Formula & Symmetry & System & Method & Remark & Result \\
\hline
Ti₇CN₆ & C2/m & - & SG4 & - & mean density of states in a window of roughly ±0.4 eV centred on E_F 0.398 states/eV per atom \\
FeF3 & I41/amd & Co substituting for Fe, 1 in 8 & GAM & doubtful: the run may have ended in a false, metastable or unconverged electronic or spin state & net spin magnetisation per cell 5 μB \\
wurtzite-derived Mg₂PN₃ & - & point defect Se_P, 1 out of 6 & r²SCAN+rVV10 & - & substitution energy 6.98 eV \\
KCuC2 & P4/mmm & - & r²SCAN & - & effective mass of electrons 0.53 m0 \\
CuIr₃La₂P₄ & P4̄m2 & point defect Cu_La[0], 30-site supercell & r²SCAN & - & mean density of states in a window of roughly ±0.4 eV centred on E_F 0.388 states/eV per atom \\
CdKCO₃F & P6̄c2 & point defect v_Cd[0], 42-site supercell & MVS & - & max. atomic spin moment m_s 0.170 μB \\
Zn₄VTi & P4/mmm & (110) face, t_film = 7.7 Å & GGA-PBEsol & - & avg. NN distance r_NN 2.585 angstrom; film thickness measured between the outermost atomic centers 5.927 angstrom; closest atom–atom distance 2.509 angstrom \\
CuBaN & P1̄ & point defect Oᵢ[0], supercell size: 36 atoms, reference: pure elements & r²SCAN+D4 & doubtful: it includes the strain energy of another functional's geometry & energy of formation -2.30 eV \\